Computed values

Crystal, System, Method, Remark, O K-edge NEXAFS onset shift referenced to the same atom without the defect [eV], Centre-of-gravity shift of the O K-edge absorption spectrum with respect to the same atom in the defect-free cell [eV]
melt-quenched amorphous InGaZnO4 (quench rate 3 K/ps), "O atom (neighbours Zn at 1.98 Å (which has 4 O), In at 2.03 Å (4 O), In at 2.13 Å (6 O); 2.42 Å from the defect) at an O vacancy (charge +2; the missing O was bonded to 1 In, 1 Ga and 2 Zn; nearest metals Zn at 2.1 Å, Zn at 2.3 Å, In at 2.5 Å, Zn at 3.0 Å and Ga at 3.1 Å)", LAK with a full core hole on r²SCAN geometries, such values missed their lab check; a learned potential made the glass; includes a lasting rearrangement of the glass, -0.83, -0.43